DFT results

Cd substituting for Cu in YCu2O4 (C2/c) (1 in 8) was studied in r2SCAN+rVV10, where its ΔE_sub equals -0.32 eV.
Within optB88-vdW, a substitutional Hf impurity at the Nb site in NbVSb₄ (Cm) (1-in-6 replacement) (remark: doubtful: it includes the strain energy of another functional's geometry) is found to have a ΔE_sub of -0.44 eV.
Within r2SCAN+SOC, Ga substituting for Si (site 4 of 4) in PtSi4P4 (P1) (1 in 16) (remark: doubtful: it includes the strain energy of another functional's geometry) is found to have a ΔE_sub of -0.35 eV.
A substitutional Ga impurity at the Pt site (next to 4 Cu and 8 Pt) in WPt₆Cu (P4/mmm) (1-in-24 replacement) was studied in r2SCAN meta-GGA, where its ΔE_sub equals -1.08 eV.
Within BLYP, a substitutional Co impurity at the Ru site in RuAgO₄ (C2/c) (1-in-4 replacement) (remark: doubtful: it includes the strain energy of another functional's geometry) is found to have a ΔE_sub of 2.22 eV.
A substitutional Ti impurity at the Mn site (site 1 of 5) in Mn₁₄FeCo (P4/mmm) (1-in-28 replacement) was studied in MACE-MPA-0 (machine-learned potential), where its ΔE_sub equals -0.04 eV.
Within DFT (PBEsol), a substitutional Zr impurity at the Y site in MgYRh (P31m) (1-in-9 replacement) is found to have a ΔE_sub of 0.53 eV.
Within DFT (PBEsol), Zn substituting for Mg in BaSrMgIn (F-43m) (1 in 8) is found to have a ΔE_sub of -0.12 eV.
A substitutional Mg impurity at the Bi site in Au₆GeBi₂ (P-3) (1-in-6 replacement) was studied in WC (remark: doubtful: it includes the strain energy of another functional's geometry), where its ΔE_sub equals -1.07 eV.
Within HSE06 hybrid DFT, Ba substituting for Rb (4-fold site) in Rb2PdO2 (Cmc21) (1 in 12) is found to have a ΔE_sub of -0.68 eV.
A substitutional Ba impurity at the La site in Rb₂LaOsO₆ (Fm-3m) (1-in-4 replacement) was studied in HSE06 hybrid DFT, where its ΔE_sub equals 2.48 eV.
Within HSE06 hybrid DFT, a substitutional Mn impurity at the Mo site (4-fold site) in β′-MoO₃ (P2₁/c) (1-in-8 replacement) (remark: doubtful: it includes the strain energy of another functional's geometry) is found to have a ΔE_sub of 6.41 eV.
Within rev-vdW-DF2, a substitutional Li impurity at the Ga site in SC16 GaAs (1-in-32 replacement) (remark: doubtful: it includes the strain energy of another functional's geometry) is found to have a ΔE_sub of 0.07 eV.
Within DFT (PBEsol), a substitutional N impurity at the S site in Pd₃Sn₂S₂ (I2₁3) (1-in-8 replacement) is found to have a ΔE_sub of 2.17 eV.
Within DFT (PBEsol), a substitutional Mn impurity at the Sb site (site 3 of 3) in hexagonal Sb₂Te (P-3m1) (1-in-24 replacement) (remark: doubtful: it includes the strain energy of another functional's geometry) is found to have a ΔE_sub of 1.37 eV.
A substitutional Zn impurity at the Mo site (site 2 of 2) in β-MgMoO₄ (1-in-4 replacement) was studied in BLYP (remark: doubtful: it includes the strain energy of another functional's geometry), where its ΔE_sub equals 10.37 eV.
Co substituting for Si (site 1 of 3) in open-framework Si (Si24) (Cmcm) (1 in 60) was studied in HSE06 hybrid DFT, where its ΔE_sub equals 2.11 eV.
A substitutional Au impurity at the Ni site in Pd₃NiGa₄ (R3) (1-in-4 replacement) was studied in mBEEF (remark: doubtful: it includes the strain energy of another functional's geometry), where its ΔE_sub equals -0.03 eV.
Within r2SCAN meta-GGA, a substitutional Po impurity at the Te site in AuCuTeSe₃ (P2₁/m) (1-in-8 replacement) is found to have a ΔE_sub of 0.25 eV.
Within DFT (PBEsol), a substitutional Cl impurity at the Se site (site 3 of 3) in Sc₅TeSe₅ (P-1) (1-in-15 replacement) is found to have a ΔE_sub of 0.36 eV.
A substitutional Br impurity at the O site (next to 2 Sc and 1 Ta) in wolframite-type ScTaO₄ (P2/c) (1-in-16 replacement) was studied in HSE06 hybrid DFT, where its ΔE_sub equals 6.36 eV.
Within r2SCAN meta-GGA, a substitutional Au impurity at the Ni site in Ta₃Ni (Pm-3n) (1-in-8 replacement) is found to have a ΔE_sub of 0.13 eV.
Within r2SCAN+SOC, a substitutional Hf impurity at the Sc site in ScNi₂Ag (P4/mmm) (1-in-8 replacement) (remark: doubtful: it includes the strain energy of another functional's geometry) is found to have a ΔE_sub of 0.52 eV.
A substitutional Cl impurity at the Te site (site 1 of 3) in a sheet of ordered WSe₀.₅Te₁.₅ (1-in-18 replacement) was studied in DFT (PBEsol) (remark: doubtful), where its ΔE_sub equals 0.29 eV.